According to HSE03, a (100) slab of TiNiGe$_2$ (space group P4/nmm) (3.7 Å slab) has a calculated band gap of 0.00 eV. According to r2SCAN, a neutral Cs-site vacancy in CsLuTe$_2$ (space group R-3m) (28-site supercell, all Δμ = 0 relative to the elemental phases) (remark: doubtful) has a formation energy of 2.56 eV. At the SevenNet-l3i5 (machine-learned potential) level, neutral antisite In on the As sublattice (site 4 of 5) in In$_6$As$_5$Sb (space group C2) (36-site supercell, all Δμ = 0 relative to the elemental phases) shows a formation energy of 1.37 eV. At the HSE06 level, ZrAu$_2$Ga (space group Fm-3m) shows a calculated band gap of 0.00 eV. At the rMS-RPBEl level, Mo$_2$Ir$_3$B$_5$ (space group Imm2) shows a density of states within about 0.4 eV of the Fermi level of 0.348 states/eV per atom. At the BEEF-vdW level, a (100) slab of Ba$_2$Ag$_3$Se$_2$S$_2$ (space group I4/mmm) (7.1 Å slab) shows a work function of 4.82 eV. According to HSE06, a neutral S-site vacancy (site 2 of 4) in a sheet of Sn$_2$PtS$_4$Se$_2$ (27 atoms/cell) (remark: doubtful) has an electron affinity of 4.56 eV. At the PBEsol level, Rh on the Al site in γ′-Ni$_3$Al (1 in every 8 substituted) shows a substitution energy of 2.15 eV.